RbKNaRhH6 [P3m1]; rev-vdW-DF2; alloy formation enthalpy from the P-3m1 parent compounds K2NaRhH6 and Rb2NaRhH6 1.056 meV/atom